[HSE06 ΔSCF on r²SCAN+rVV10 geometries] gaseous (cyclopentadienyl)trimethoxotitanium (TiCp(OMe)3), O atom (bonded to C and Ti; one of 3 alike), isolated molecule: EB(O 1s) (E_vac = 0, calibrated to one experimental line) = 536.51 eV, ΔEB(O 1s) relative to O bound to 2 H in H2O(g) = -3.39 eV
[r²SCAN+rVV10] unsupported (101) nanosheet comprising 12 cationic layers of orthorhombic Pca21-HfO2, polar axis c, bare (remark: not checked against measurements; it may have no barrier to the lower form; only metastable): interlayer spacing between cation layers 7 and 8 (numbered from the positively polarized surface) = 1.843 Å, interlayer spacing between cation layers 8 and 9 (numbered from the positively polarized surface) = 1.828 Å, interlayer spacing between cation layers 9 and 10 (numbered from the positively polarized surface) = 1.871 Å, interlayer spacing between cation layers 10 and 11 (numbered from the positively polarized surface) = 1.944 Å, interlayer spacing between cation layers 11 and 12 (numbered from the positively polarized surface) = 1.600 Å
[LDA on r²SCAN+rVV10 geometries] (21-30) 180° domain wall decorated with a nitrogen vacancy in wurtzite GaN, an IDB* with a kink every 2½ cells, whose step moves those kinks, charge +3, one defect per 87 Å² of wall (remark: not checked against measurements): DW migration barrier, defect-free, same wall area = 1.146 eV
[B2GP-PLYP-D3(BJ)//ωB97X-D3(BJ)] the gas-phase dissociative electron attachment e⁻ + ZnCl(OtBu) → ZnCl + OtBu⁻ (remark: not checked against measurements): Eth (thermochemical, 0 K) = 1.87 eV
[HSE06] polar orthorhombic (Pca21) Hf0.75Zr0.25O2 with uncompensated vacancies on 1.56% of the O sites, stress-free, one quasi-random Hf24Zr8O63 cell (remark: not checked against measurements): cell parameter a = 5.250 Å, b lattice parameter = 5.040 Å, unit-cell dimension along the c axis = 5.060 Å
[r²SCAN+rVV10 + harmonic transition-state theory on rescaled rev-vdW-DF2 geometries and vibrations] F diffusion into the Al(111) surface, 2.0 F atoms/nm², from its most stable site on the surface to that up to 2.15 Å deep (remark: not checked against measurements; has an imaginary mode, so a lower structure may lie near): log₁₀(k/s⁻¹) at 200 °C = -9.8, log₁₀(k/s⁻¹) at 300 °C = -6.0, log₁₀(k/s⁻¹) at 400 °C = -3.3
[RPBE ΔSCF on r²SCAN+rVV10 geometries] adsorbate-free Rh(111), F atom (bonded to Ta; one of 3 alike) of intact adsorbed TaF5, coverage 1.01 per nm² (remark: its lab check passed, but had no case like this): BE(F 1s) relative to the Fermi edge with single-line experimental calibration = 684.34 eV
[one-shot HSE06 on r²SCAN+rVV10 orbitals and geometries] unsupported (101) nanosheet comprising 12 cationic layers of orthorhombic Pca21-ZrO2, polar axis c, with 3 H2O taken up on each face and 1 × (H⁺ taken off on the positive face and H⁺ added on the negative face) per 37 Å² cell (remark: not checked against measurements; sensitive to the arrangement of H; the k-mesh can miss a band edge): depth of the bulk conduction band minimum below the vacuum level of the positive polar face = 0.66 eV, electron affinity E_vac − EC (bulk EC, surface with negative bound polarization charge) = 0.52 eV